[HSE06+D3(BJ)] triclinic C5H5N3O in P-1, pressure: 4 GPa: lowest ω_opt(Γ) (< 0 if imaginary) = 66.66 cm⁻¹